Computed values

Compound  Symmetry  Case  measured  Functional  Remark  Result
orthorhombic Li<sub>3</sub>TlF<sub>6</sub>  Pna2<sub>1</sub>  -  -  r2SCAN+rVV10  -  density 5.20 g/cm³; cohesive energy 3.97 eV/atom
Mg4Sn3O10  P-1  -  -  DFT (r2SCAN)  -  shear modulus 86 GPa; Young's modulus 217 GPa
rhombohedral Ti<sub>2</sub>Fe<sub>2</sub>Ir<sub>2</sub>ZnSi  R-3m  element: Zn  -  r2SCAN, harmonic  -  lowest optical phonon at Γ (negative if imaginary) by r2SCAN 133 cm⁻¹; highest phonon at Γ without the LO shift by r2SCAN 388 cm⁻¹; lowest phonon among the waves that double the cell (negative if imaginary) by r2SCAN 71 cm⁻¹; most imaginary phonon (negative, or 0 if there is none) by r2SCAN 0 cm⁻¹; top of the phonon spectrum by r2SCAN 429 cm⁻¹; mean phonon frequency by r2SCAN 230 cm⁻¹
hexagonal Li<sub>2</sub>RhIr  P-6m2  -  -  r2SCAN+rVV10  the magnetic order is undecided  largest atomic moment 0.33 μB; magnetisation 0.06 T; size of the spin polarisation at Fermi level 18 %; lead of parallel spins over the best other order 0.0 meV per magnetic atom
CuPt-ordered In2AsP  R3m  temperature: 300  -  r2SCAN+rVV10  -  lattice thermal conductivity in its best direction at 300 K by the Boltzmann equation in r2SCAN 33.99 W/(m K); mean lattice thermal conductivity with one isotope of each element at 300 K by the Boltzmann equation in r2SCAN 33.39 W/(m K); share of the heat-carrying phonons' scattering that is by four-phonon collisions at 300 K by the Boltzmann equation in r2SCAN 31.0 %; free path beyond which half of the heat is carried at 300 K by the Boltzmann equation in r2SCAN 676.3 nm; lattice thermal conductivity along a at 300 K by the Boltzmann equation in r2SCAN 32.94 W/(m K); lattice thermal conductivity along b at 300 K by the Boltzmann equation in r2SCAN 32.94 W/(m K)
orthorhombic ScIn<sub>2</sub>S<sub>4</sub>  Imma  spin-orbit: if heavy  -  linear response in r2SCAN  -  electron-phonon coupling λ 1.18
monoclinic TiV<sub>2</sub>O<sub>7</sub>  C2  -  -  r2SCAN+U  -  formation energy -2.56 eV/atom
Ca3Mg6SnGeSi3  P63  (10-12) surface  -  DFT (r2SCAN)  -  surface energy 0.94 J/m2
orthorhombic Au<sub>2</sub>Cd<sub>3</sub>  Cmcm  start: r²SCAN  -  G₀W₀@r2SCAN  -  lifetime of electrons at 2 eV by G0W0 19.4 fs; inelastic mean free path of electrons at 2 eV by G0W0 21.3 nm; lifetime of holes at 2 eV by G0W0 13.8 fs; inelastic mean free path of holes at 2 eV by G0W0 15.0 nm; inelastic mean free path of electrons at 5 eV by G0W0 5.0 nm
hexagonal trinickel nitride  -  -  -  DFT (r2SCAN)  -  formation energy 0.03 eV/atom
orthorhombic Cs<sub>2</sub>BiVO<sub>4</sub>(O<sub>2</sub>)  P2<sub>1</sub>2<sub>1</sub>2<sub>1</sub>  -  -  hybrid DFT (HSE06)  -  calculated least direct gap 4.20 eV
trigonal Nb<sub>4</sub>C<sub>3</sub>Cl<sub>2</sub>  P-3m1  -  -  vdW-DF3-opt2  -  density 6.38 g/cm³; energy above competing phases 8 meV/atom; states at Fermi level 0.35 per eV per atom
rhombohedral lanthanum oxide fluoride  R-3m  -  -  DFT (r2SCAN)  -  shear modulus 54 GPa; Young's modulus 140 GPa
orthorhombic ZnAl<sub>2</sub>HfN<sub>4</sub>  Pmn2<sub>1</sub>  -  -  DFT (r2SCAN)  -  density 6.21 g/cm³; cohesive energy 5.61 eV/atom
2H-carborundum  -  carriers: electrons, per-atom: 0.05  SiC (phase not stated, 6-layer polytype): superconducting temperature = 1.45 K (polycrystal, 1.9e+21 carriers per cm³, heavily boron-doped, p-type; mixed 3C and 6H sample with unreacted Si, resistivity and ac susceptibility)  DFT (r2SCAN)  -  superconducting temperature with 0.05 electrons per atom in r2SCAN 0.7 K; superconducting temperature by anisotropic theory with 0.05 electrons per atom in r2SCAN 0.9 K; electron-phonon coupling λ with 0.05 electrons per atom in r2SCAN 0.34; logarithmic mean energy of the phonons that couple with 0.05 electrons per atom in r2SCAN 49.8 meV
hexagonal Ba<sub>3</sub>GaN<sub>3</sub>  P6<sub>3</sub>/m  temperature: 300  -  Boltzmann equation in PET-MAD, on a structure that the potential relaxed and DFT didn't  -  mean lattice thermal conductivity at 300 K by the Boltzmann equation in a learned potential 2.26 W/(m K); lattice thermal conductivity in its best direction at 300 K by the Boltzmann equation in a learned potential 3.22 W/(m K); lattice thermal conductivity in its worst direction at 300 K by the Boltzmann equation in a learned potential 1.78 W/(m K); ratio of the best direction's lattice thermal conductivity to the worst's at 300 K by the Boltzmann equation in a learned potential 1.81; mean lattice thermal conductivity with one isotope of each element at 300 K by the Boltzmann equation in a learned potential 2.27 W/(m K); mean width of the phonons, as a share of their frequency, at 300 K by the Boltzmann equation in a learned potential 3.41 %